DFT results

wurtzite CdTe (P63mc), (10-10) surface, 4.0 Å film
functional: PET-OMat-S (machine-learned potential)
surface energy: 0.16 J/m²

Ni3Te2 (P21/m), (010) surface, 3.7 Å film
functional: r²SCAN
remark: doubtful: it includes the strain energy of another functional's geometry
surface energy: 0.78 J/m²

ScNbO$_4$ (I4$_1$/a), (001) surface plane, thickness t = 10.6 Å
functional: MACE-MPA-0 (machine-learned potential)
surface energy: 0.42 J/m²

w-InN, (11$\bar{2}$0) surface plane, thickness t = 3.5 Å
functional: LDA
surface energy: 1.40 J/m²

tiemannite (HgSe), (110) surface plane, thickness t = 6.6 Å
functional: PBE+D3(BJ)
remark: doubtful: it includes the strain energy of another functional's geometry
surface energy: 0.38 J/m²

TaMn2 (P63/mmc), (10-10) surface, 4.1 Å film
functional: PET-OMat-S (machine-learned potential)
surface energy: 3.08 J/m²

CrB-type YGe (Cmcm), (110) surface plane, thickness t = 12.0 Å
functional: r²SCAN
remark: doubtful: it includes the strain energy of another functional's geometry
surface energy: 1.63 J/m²

GaAlO$_3$ (Cc), (010) surface plane, thickness t = 11.2 Å
functional: r²SCAN+rVV10
remark: doubtful: it includes the strain energy of another functional's geometry
surface energy: 1.30 J/m²

B2 FeRh (Pm$\bar{3}$m), (110) surface plane, thickness t = 8.4 Å
functional: LDA
remark: doubtful: it includes the strain energy of another functional's geometry
surface energy: 2.44 J/m²

cubic BaCl$_2$ (Fm$\bar{3}$m), (110) surface plane, thickness t = 12.9 Å
functional: PBE
surface energy: 0.25 J/m²

MgZn3O4 (P3m1), (11-20) surface, 6.6 Å film
functional: rigid-ion Morse (force field)
surface energy: 1.27 J/m²

TaMo$_4$ (R$\bar{3}$m), (0001) surface plane, thickness t = 9.1 Å
functional: PBE
remark: doubtful: it includes the strain energy of another functional's geometry
surface energy: 2.92 J/m²

RhNiAl$_2$ (P4/mmm), (110) surface plane, thickness t = 10.4 Å
functional: PBEsol
surface energy: 1.86 J/m²

CsCl-type MgAu, (110) surface plane, thickness t = 9.2 Å
functional: PBEsol
surface energy: 0.97 J/m²

rutile TiO2 (P42/mnm), (001) surface, 7.4 Å film
functional: PBE
surface energy: 1.57 J/m²
experiment: TiO2 (rutile, P42/mnm): mean surface energy = 2.2 J/m² (anhydrous surface)

NbTaC (P3m1), (11$\bar{2}$0) surface plane, thickness t = 6.3 Å
functional: PET-OMat-S (machine-learned potential)
surface energy: 3.10 J/m²

GaAlSb$_2$ (R3m), (11$\bar{2}$0) surface plane, thickness t = 4.3 Å
functional: PET-MAD-S 1.6 (machine-learned potential)
surface energy: 0.52 J/m²

FeCoSi4 (R-3m), (11-20) surface, 5.7 Å film
functional: SevenNet-l3i5 (machine-learned potential)
surface energy: 1.76 J/m²

wurtzite ZnS, (11$\bar{2}$0) surface plane, thickness t = 3.8 Å
functional: PBE
surface energy: 0.29 J/m²

YRu$_2$P$_2$ (I4/mmm), (100) surface plane, thickness t = 4.0 Å
functional: AM05
remark: doubtful: it includes the strain energy of another functional's geometry
surface energy: 2.26 J/m²

Zn$_4$S$_3$Te (P3m1), (11$\bar{2}$0) surface plane, thickness t = 5.9 Å
functional: RPBE
remark: doubtful: it includes the strain energy of another functional's geometry
surface energy: 0.24 J/m²

AgAl$_5$ (C2/m), (100) surface plane, thickness t = 7.0 Å
functional: WC
remark: doubtful: it includes the strain energy of another functional's geometry
surface energy: 0.96 J/m²

MnFe (P4/mmm), (101) surface, 7.9 Å film
functional: PBEsol
remark: doubtful
surface energy: 2.92 J/m²

ReRu (R$\bar{3}$m), (10$\bar{1}$0) surface plane, thickness t = 6.3 Å
functional: PET-OMat-S (machine-learned potential)
surface energy: 2.90 J/m²